First-principles data

a free-standing (001) film of 2 cation layers cut from α-PbO2-type (Pbcn) TiO2, indexed on a 4.5 × 5.5 × 4.9 Å cell, bare
functional: r2SCAN+rVV10
remark: not checked against measurements; the film left that phase as it relaxed, and what it became depends on the search
surface excess energy per unit area relative to the parent crystal, averaged over both sides: 1.346 J m⁻²
absolute value of the vacuum-level discontinuity across the film: 0.00 eV

monoclinic HfO2 in P21/c, Rh on Hf's site, in its lowest form at each charge
functional: HSE06
remark: the spin is unsure; the supercell may bias an open shell's anisotropy; not checked against measurements
ε(+1/0) − E$_{VBM}$ at ΔV/V = -1.5% (hydrostatic): 0.884 eV
ε(+1/0) − E$_{VBM}$ at ΔV/V = +1.5% (hydrostatic): 0.909 eV
ε(+1/0) − E$_{VBM}$ at -2% biaxial (001) strain: 0.997 eV
ε(+1/0) − E$_{VBM}$ at +2% biaxial (001) strain: 0.817 eV
ε(+1/0) − E$_{VBM}$ under [100] uniaxial stress at -1% strain: 0.925 eV
ε(+1/0) − E$_{VBM}$ under [100] uniaxial stress at +1% strain: 0.861 eV